{"compound": "CoNiB2", "space_group": "Amm2", "system": "(010) surface, 7.2 Å film", "method": "DFT-r2SCAN", "density of states within about 0.2 eV of the Fermi level [states/eV per atom]": 0.543}
{"compound": "VMn3O8", "space_group": "R-3m", "system": "sheet, 1 layer", "method": "PBE+D3(BJ)", "density of states within about 0.2 eV of the Fermi level [states/eV per atom]": 0.289, "spin polarisation near the Fermi level [%]": 64.82, "largest spin moment on one atom [μB]": 2.886}
{"compound": "ZrVN2", "space_group": "No. 166", "method": "DFT-PBEsol", "density of states within about 0.2 eV of the Fermi level [states/eV per atom]": 0.485, "mean Fermi velocity [10⁵ m/s]": 4.501}
{"compound": "Si2CGe", "space_group": "No. 31", "method": "DFT-PBEsol", "density of states within about 0.2 eV of the Fermi level [states/eV per atom]": 0.137}
{"compound": "Ru3Ni (110) surface", "space_group": "No. 36", "system": "9.0 Å film", "method": "DFT-r2SCAN", "density of states within about 0.2 eV of the Fermi level [states/eV per atom]": 1.391}
{"compound": "FeB-type YPt (010) surface", "system": "9.0 Å film", "method": "r2SCAN+rVV10", "density of states within about 0.2 eV of the Fermi level [states/eV per atom]": 0.564}
{"compound": "β1-NiZn (110) surface", "space_group": "No. 123", "system": "5.7 Å film", "method": "DFT-PBEsol", "density of states within about 0.2 eV of the Fermi level [states/eV per atom]": 0.506}
{"compound": "Cr3MnGaAl (110) surface", "space_group": "No. 99", "system": "8.2 Å film", "method": "DFT (LDA)", "remark": "doubtful", "density of states within about 0.2 eV of the Fermi level [states/eV per atom]": 0.806}
{"compound": "molybdenum mononitride (11-20) surface", "space_group": "No. 194", "system": "5.7 Å film", "method": "vdW-DF-cx", "density of states within about 0.2 eV of the Fermi level [states/eV per atom]": 0.591}
{"compound": "HfZrAs4 (100) surface", "space_group": "No. 31", "system": "7.3 Å film", "method": "DFT-PBEsol", "remark": "doubtful", "density of states within about 0.2 eV of the Fermi level [states/eV per atom]": 0.239}
{"compound": "fluorite-type cobalt disilicide (111) surface", "space_group": "No. 225", "system": "9.2 Å film", "method": "DFT (LDA)", "density of states within about 0.2 eV of the Fermi level [states/eV per atom]": 0.670}
{"compound": "Ca3Au", "space_group": "Pnma", "system": "(100) surface, 7.8 Å film", "method": "DFT-r2SCAN", "remark": "doubtful", "density of states within about 0.2 eV of the Fermi level [states/eV per atom]": 0.694}
{"compound": "manganese aluminum boride MAB phase (100) surface", "system": "4.3 Å film", "method": "DFT-PBEsol", "density of states within about 0.2 eV of the Fermi level [states/eV per atom]": 0.598, "spin polarisation near the Fermi level [%]": -11.57, "largest spin moment on one atom [μB]": 2.176}
{"compound": "aluminum", "system": "(311) film, about 11 Å thick, with Ag for the outermost Al", "method": "DFT-PBE", "remark": "doubtful", "density of states within about 0.2 eV of the Fermi level [states/eV per atom]": 0.387}
{"compound": "alpha-TiCl3", "space_group": "R-3", "system": "sheet, 2 layers", "method": "optB86b-vdW", "density of states within about 0.2 eV of the Fermi level [states/eV per atom]": 0.681, "spin polarisation near the Fermi level [%]": 99.92, "largest spin moment on one atom [μB]": 0.834}
{"compound": "WMoGe2Si2 (010) surface", "space_group": "No. 65", "system": "16.2 Å film", "method": "DFT-PBE", "density of states within about 0.2 eV of the Fermi level [states/eV per atom]": 0.354}
{"compound": "PtPdGeSi (010) surface", "space_group": "No. 26", "system": "6.2 Å film", "method": "DFT-PBE", "density of states within about 0.2 eV of the Fermi level [states/eV per atom]": 0.519}
{"compound": "FeNi", "space_group": "P-6m2", "system": "(11-20) surface, 8.8 Å film", "method": "vdW-DF-C09", "density of states within about 0.2 eV of the Fermi level [states/eV per atom]": 1.027, "spin polarisation near the Fermi level [%]": -60.94, "largest spin moment on one atom [μB]": 3.110}
{"compound": "Sc2Ni2In", "space_group": "No. 127", "method": "DFT-r2SCAN", "remark": "doubtful", "density of states within about 0.2 eV of the Fermi level [states/eV per atom]": 0.552}
{"compound": "B2CTe", "space_group": "P3m1", "method": "PBE+rVV10L", "density of states within about 0.2 eV of the Fermi level [states/eV per atom]": 0.225, "mean Fermi velocity [10⁵ m/s]": 6.139}
{"compound": "Fe", "system": "(111) film, about 12 Å thick, with Mo for the outermost Fe", "method": "DFT-PBE", "remark": "doubtful", "density of states within about 0.2 eV of the Fermi level [states/eV per atom]": 0.824, "spin polarisation near the Fermi level [%]": 16.44, "largest spin moment on one atom [μB]": 2.364}
{"compound": "TaMo2SbN2 (110) surface", "space_group": "No. 99", "system": "4.4 Å film", "method": "DFT-PBEsol", "density of states within about 0.2 eV of the Fermi level [states/eV per atom]": 0.732}
{"compound": "RuCoGeSi", "system": "(100) film, about 14 Å thick (on the ordered crystal's own axes), with Pd for the outermost Ge", "method": "DFT-PBEsol", "density of states within about 0.2 eV of the Fermi level [states/eV per atom]": 0.778, "spin polarisation near the Fermi level [%]": -17.72, "largest spin moment on one atom [μB]": 1.155}
{"compound": "Cu3Al2", "space_group": "C2/m", "system": "(001) surface, 8.5 Å film", "method": "PBE+D3(BJ)", "density of states within about 0.2 eV of the Fermi level [states/eV per atom]": 0.338}
{"compound": "Co3Mn", "space_group": "No. 221", "method": "DFT-PBEsol", "remark": "doubtful", "density of states within about 0.2 eV of the Fermi level [states/eV per atom]": 1.922, "mean Fermi velocity [10⁵ m/s]": 2.176}
{"compound": "TiCrH", "space_group": "No. 38", "method": "PW91", "density of states within about 0.2 eV of the Fermi level [states/eV per atom]": 0.800, "mean Fermi velocity [10⁵ m/s]": 3.291}
{"compound": "FeCo (110) surface", "space_group": "No. 221", "system": "7.9 Å film", "method": "DFT-PBEsol", "density of states within about 0.2 eV of the Fermi level [states/eV per atom]": 0.706, "spin polarisation near the Fermi level [%]": -55.65, "largest spin moment on one atom [μB]": 2.826}
{"compound": "WTiN2", "space_group": "P-3m1", "system": "(10-10) surface, 4.9 Å film", "method": "DFT-PBEsol", "density of states within about 0.2 eV of the Fermi level [states/eV per atom]": 0.504}
{"compound": "pyrite-type palladium diselenide (001) surface", "system": "6.3 Å film", "method": "RPBE", "density of states within about 0.2 eV of the Fermi level [states/eV per atom]": 0.239}
{"compound": "1T-titanium diselenide", "space_group": "No. 164", "system": "sheet, 1 layer", "method": "rev-vdW-DF2", "density of states within about 0.2 eV of the Fermi level [states/eV per atom]": 0.335}
{"compound": "AuCu3-type YSn3 (111) surface", "system": "5.4 Å film", "method": "PW91", "density of states within about 0.2 eV of the Fermi level [states/eV per atom]": 0.542}
{"compound": "TaSiC2", "system": "(11-20) film, about 10 Å thick (on the ordered crystal's own axes), with Hf for the outermost Ta", "method": "DFT-PBEsol", "density of states within about 0.2 eV of the Fermi level [states/eV per atom]": 0.306}